1. non-crystalline In–Ga–Zn oxide with [In]:[Ga]:[Zn] = 2:1:3, Zn atom (bonded to 4 O; 3.50 Å from the defect) at an O vacancy holding one H (charge -1; as H on metal; the missing O was bonded to 2 In and 1 Ga; nearest metals In at 1.9 Å, Ga at 1.9 Å, In at 2.4 Å, Zn at 2.6 Å and Zn at 3.3 Å): LAK on r2SCAN geometries (remark: such values missed their lab check; a learned potential made the glass; it may ionize in a larger cell; metals trap two of the electrons, and in HSE06 such forms are almost never as stable as charge +1; the sign means little, as η is near 1) electric quadrupole interaction constant C_Q(⁶⁷Zn) 22.7 MHz
2. non-crystalline In–Ga–Zn oxide with [In]:[Ga]:[Zn] = 4:1:1, O atom (bonded to 2 In, 1 Ga and 1 Zn; 3.52 Å from the defect) at an O vacancy (charge 0; the missing O was bonded to 2 In, 1 Ga and 1 Zn; nearest metals Zn at 1.7 Å, Ga at 2.0 Å, In at 2.4 Å, In at 2.6 Å and Ga at 3.2 Å): r2SCAN (remark: not checked against measurements; a learned potential made the glass; with the core hole its sign may differ) O 1s binding energy shift in the initial-state approximation, relative to the O mean in the pristine film 0.71 eV, change in the atom's initial-state O 1s binding energy on introducing the defect 0.07 eV
3. splitting of the Ge-Ge bond by aqueous F⁻ in the Ge(GeH3)(OH)2-GeH3 cluster representing germanium, with 2 extra explicit water molecules and 1 M etchant, via an associative route: ωB97M-V/SMD//B3LYP-D4 (remark: this method missed its lab check) electronic energy ΔE of the product complex referenced to the free reactants -47.3 kJ mol⁻¹
4. Pd2In (space group Pnma): RPBE + Boltzmann transport (remark: the same calculation in r2SCAN missed its lab check) electrical resistivity due to phonon scattering at 373 K, current along a 36.3 uOhm cm, ρ_ph along the b axis at 373 K 14.9 uOhm cm, ρ_ph along the c axis at 373 K 10.6 uOhm cm, direction-averaged phonon-limited resistivity at 373 K 15.9 uOhm cm
5. diamond(111), with one H on each top C atom, ordered monolayer of the alkyne C10H18 (C-H* + R-C≡CH → C-CH=CHR*, R = octyl), 5.21 molecules per nm², 2 per cell: optB88-vdW on rev-vdW-DF2 geometries (remark: not checked against measurements) reaction energy per molecule relative to the uncoated surface and gas-phase molecules (negative = favorable) -2.09 eV
6. second transition state in the aqueous oxidation of the Si-H bond of Si(SiH3)2F-H (a cluster model of silicon) by H2O2 with F⁻, 3 further explicit waters, etchant at 1 mol/L, its parts already together, multistep oxidation; at this point: H-O forms, Si-H breaks, O-O breaks and H transfer: B3LYP-D4/C-PCM length of the Si–H bond to the leaving group 1.604 Å, imaginary frequency magnitude 745 cm^-1
7. amorphous In-Ga-Zn oxide (In:Ga:Zn = 1:2:1), Ga atom (bonded to 4 O at 1.81 to 1.90 Å), defect-free, quenched sample 8: r2SCAN (remark: such values missed their lab check; a learned potential made the glass) C_Q(⁷¹Ga) -20.6 MHz, EFG asymmetry parameter η 0.85
8. cubic boron arsenide (space group F-43m, no. 216), Mn in an interstitial position: HSE06 Mn–B nearest-neighbour bond length for charge +2 2.14 Å, Mn–B nearest-neighbour bond length for charge +1 2.10 Å, Mn–B nearest-neighbour bond length for charge 0 2.06 Å, Mn–B nearest-neighbour bond length for charge -1 2.07 Å
9. the aqueous cleavage of the Si-Cl bond of Si(SiH3)3-Cl (a cluster model of silicon after a halogen's etch) by F⁻, 2 further explicit waters, etchant at 1 mol/L, associative path: r2SCAN-D4/SMD//B3LYP-D4 (remark: this method missed its lab check; rough, as its top isn't a saddle) ΔG‡(25 °C, largest rise from reactants or any earlier minimum) 27.7 kJ mol⁻¹, log10(k_Eyring/s⁻¹) per bond at 25 °C with 1 mol/L etchant 7.9
10. α-quartz silica, defect pair of a Zr atom occupying a Si lattice site and an O self-interstitial, charge +1, spin 1/2, about C1 symmetry, nucleus: Si with 4 O at 1.60 to 1.64 Å, 3.52 Å from the atom with the most spin: HSE06 ∫(ρ↑ − ρ↓) dV over the atom's Voronoi cell 0.000 electrons
11. adsorbed H on SiCl-precovered (3.8 nm⁻²) Ni-terminated δ-Ni2Si(100) (cell axes ordered b < a < c), surface cell area 1.05 nm²: r2SCAN+rVV10//rev-vdW-DF2 (remark: the same calculation in rev-vdW-DF2 missed its lab check on clean surfaces) formation energy w.r.t. H2 gas -0.40 eV, change in E_ads with respect to the pristine surface (positive = less strongly bound) -0.06 eV
12. La(HSO4)(H2O)7²⁺ (aq), square antiprismatic, singlet, ligand bound by 1 sulfuryl O, protonated at sulfuryl O; ligand, in any protonation state: sulfate: ωB97M-V/SMD//B3LYP-D4 with no outer waters Wiberg bond order from La to the ligand's sulphuryl O 0.32, smallest WBI between La and a coordinated water molecule 0.20, maximum lanthanum–water bond order (Wiberg) 0.28
13. aqueous [Ta(H3SiO4)2(OH)4]⁻ ion, octahedral, singlet, ligand bound by 2 O, protonated at O ×6; ligand, in any protonation state: silicate: B3LYP-D4/C-PCM with no outer waters O–H bond length for the most positively charged H 0.969 Å, E_ZPE 387.9 kJ mol⁻¹, number of atoms coordinated to Ta 6
14. excess Cr atom in non-crystalline Si3N4, charge state 0, ground-state site in each structural model, averaged over models: r2SCAN+rVV10 on r2SCAN geometries (remark: not checked against measurements; a learned potential made the glass; the guest binds to a flaw of the glass in some cells; the glass settled further in some cells) solution energy with bulk chromium as the reference state 0.32 eV, solution energy relative to a free Cr atom -3.43 eV
15. gaseous FeCpCl, name: chloro(cyclopentadienyl)iron: CCSD(T)//ωB97X-D3(BJ) (remark: not checked against measurements) vertical ionization potential 8.42 eV, EA (vertical) 1.13 eV, adiabatic electron affinity EA_ad 1.16 eV, vertical photodetachment energy of the anion 1.20 eV
16. diamond (Fd-3m) with Te on 0.781% of the C sites (1.4×10²¹ cm⁻³), periodic array of neutral dopants, at the undoped r2SCAN lattice, site symmetry 3m, no spin-orbit coupling: HSE06 on r2SCAN geometries (remark: not checked against measurements; another form is close in energy, and other methods may prefer it) calculated mean energy of the Te p in-gap level relative to the valence band maximum 4.16 eV, calculated bottom of the Te p in-gap level, above E_VBM 4.12 eV, calculated upper edge of the Te-p gap band vs. VBM 4.20 eV, fractional occupation of the Te p impurity level within the gap 100 %, Te-atom weight of the Te p gap level 37 %
17. bare CaO(100), reaction Ca(OCH3)2* + 2 H* (on O) → Ca vacancy holding 2 H + Ca(OCH3)2(g) at a top Ca atom (originally bonded to 5 O), 1.37 nm² cell: RPBE//r2SCAN+rVV10 (remark: not checked against measurements) etch product desorption energy 2.55 eV
18. Cr-substituted GaN in the rocksalt structure (Cr cation-site fraction 4.17%), zero external stress, random alloy modelled by one Ga46Cr2N48 SQS: r2SCAN (remark: not checked against measurements) cell parameter a 4.217 Å
19. single O2 molecule on suspended monolayer h-BN perforated by a triangular nine-atom (B_6N_3) pore, with one H bonded to each of its 9 edge atoms, bound by physisorption: HSE06-D3(BJ) on r2SCAN+rVV10 geometries total magnetic moment μ_tot (spin contribution) 2 μB, calculated Γ–Γ electronic gap with 96 membrane atoms per supercell 2.18 eV
20. Bi_6 on clean rutile TiO2(110), non-reacted adsorption configuration: PBEsol (remark: the same calculation in r2SCAN+rVV10 missed its lab check; depends on the slab's thickness; the flat form isn't level) energy of the heaped or upright form relative to the flat-lying form -1.54 eV
21. Nb_2 cluster supported on a MoTe2 monolayer, non-reacted adsorption configuration: HSE06+D3(BJ)//r2SCAN+rVV10 (remark: the same calculation in r2SCAN+rVV10 missed its lab check; rests on an intact structure that is metastable against reacting with the surface; the program warned about an electronic state; the heaped form may be barely stable, or a saddle; the flat form isn't level) energy of the heaped or upright form relative to the flat-lying form 0.89 eV
22. chlorinated monoclinic HfO2(-111), with 9.2 Cl per nm², reaction Hf* + 4 Cl* + 3 CH3SH(g) → Hf vacancy + HfCl(SCH3)3(g) + 3 HCl(g) at a top Hf atom (originally bonded to 4 O and 3 Cl), 1.31 nm² cell: r2SCAN+rVV10 (remark: this method missed its lab check on which materials etch; includes the strain of a crowded layer; may include a rearrangement of the surface) ΔE_rxn per atom removed (overall reaction) 3.55 eV
23. H on hfac-precovered Rh(211) (1.7 hfac nm⁻²), 1.78 nm² cell, hfac: hexafluoroacetylacetonate: optB88-vdW//rev-vdW-DF2 (remark: the same calculation in rev-vdW-DF2 missed its lab check on clean surfaces; the layer has a lower arrangement that the search missed; the search may have missed a lower arrangement of the layer) formation energy w.r.t. H2 gas -0.50 eV
24. c-indium(III) oxide, defect pair of a Ti atom occupying an In lattice site and a Zn atom occupying an In lattice site, charge +1, spin 1/2, on the In site with 6 O at a mean 2.19 Å and the In site with 6 O at a mean 2.19 Å, about C1 symmetry, nucleus: In with 6 O at 2.12 to 2.26 Å, 2.26 Å from the atom with the most spin: r2SCAN on HSE06 geometries (remark: a lower, rearranged state exists) quadrupolar coupling constant C_Q of ¹¹⁵In 156 MHz, ∫(ρ↑ − ρ↓) dV over the atom's Voronoi cell -0.005 electrons
25. (100) surface of molybdenum, initially bare, with 7.6 sulfur atoms added per square nanometer, recoil ejection of MoS from the surface, whole MoS group kicked away from the surface along its normal, ligands shared with neighbours included, 9 Mo-Mo, 3 Mo-S and 4 S-Mo surface bonds, Mo 1.25 Å below the topmost atom, 0.79 nm² slab cell at 0 K, single trajectory, 10.25 eV recoil: r2SCAN molecular dynamics MoS restoring force (t = 145.3 fs) 1.01 eV/Å, MoS restoring force (t = 181.69 fs) 0.48 eV/Å, MoS restoring force (t = 223.14 fs) 0.26 eV/Å
26. zincblende gallium phosphide, defect pair of an O atom occupying a P lattice site and a Si atom occupying a Ga lattice site, charge +1, spin 1/2, about Cs symmetry, nucleus: Si with 1 O at 1.64 Å and 3 P at 2.27 to 2.34 Å, part of the defect, 3.9 Å from the atom with the most spin: PBEsol on HSE06 geometries (remark: this charge is never the stable one) ∫(ρ↑ − ρ↓) dV over the atom's Voronoi cell 0.024 electrons
27. intermediate formed when WHF5 undergoes gas-phase ligand exchange with AlH3 to yield WH2F4 and AlH2F, singlet state, old and new bonds both present: ωB97X-D3(BJ) relative entropy at 298 K and 1 bar (vs. separated reactants) -161.6 J/(mol K), W–Al bond length (additional bond between the reactants) 2.93 Å, MBO(W–Al) for the additional bond between reactants 1 and 2 0.19, sum of Hirshfeld atomic charges Σq over the fragment from reactant 1 -0.11 e
28. gaseous ClOF, name: fluorooxochlorine: binary-encounter-Bethe (BEB) theory on G0W0 levels//ωB97X-D3(BJ) (remark: not checked against measurements) electron energy at the peak of the ionisation cross section 97 eV
29. cubic CoSi2 (cobalt disilicide) (space group Fm-3m, no. 225), (210) facet, fluorite (C1) structure, 15.4-Å slab relaxed in the (1×1) cell, d = 0.59 Å at the cut, Co outermost on one side, Si on the other, for the Co atom 0.70 Å deeper than the outermost atom on the Co-terminated side: r2SCAN (remark: r2SCAN probably overstates the clean faces' magnetism) atomic displacement along the outward surface normal from the bulk-truncated position 0.00 Å, lateral atomic relaxation from the bulk-truncated position 0.19 Å, Bader charge -1.10 e, closest Co-Si contact 2.176 Å
30. Σ51 (117)[1-10] symmetric tilt grain boundary in fcc Cu, uniaxial tension normal to the boundary at 0 K, in-plane lattice fixed, 48-site bicrystal, narrowest width 2.5 Å, boundary spacing 12 Å, 450 eV plane-wave cutoff, strain relative to the clean bicrystal's length: r2SCAN Cu–Cu separation of the most stretched neighbour pair at the critical strain (peak stress) 3.90 Å, radius of the largest void, to the nearest nucleus, at the highest stress 2.2 Å, largest lateral slip between neighbouring atoms at the highest stress 0.9 Å
31. β-Si3N4 (0001) with surface densities of 6.0 nm⁻² for NH2 and 6.0 nm⁻² for NH, adsorbed product of the step N-SiH2(NHtBu)* + NH2 → N-SiH(NH2)(NHtBu)* + H (earlier: SiH2(NHtBu)2 binds at N-H and loses NHtBu as tBuNH2), adsorbate coverage of 0.67 per nm²: r2SCAN on r2SCAN+rVV10 geometries (remark: the product may have lower forms) adsorbate-induced vacuum level shift relative to the adsorbate-free surface 0.12 eV
32. Ga2O3 with an amorphous structure, O atom (bonded to 3 Ga; 3.04 Å from the defect) at an O vacancy with one H 2.1 Å away (charge -1; as H on metal; the missing O was bonded to 3 Ga; the metals nearest to the vacant site are Ga at 1.4 Å, Ga at 1.6 Å, Ga at 2.2 Å, Ga at 3.2 Å and Ga at 3.6 Å): LAK on r2SCAN geometries (remark: such values missed their lab check; a learned potential made the glass; metals trap two of the electrons) ¹⁷O quadrupolar coupling constant C_Q 4.43 MHz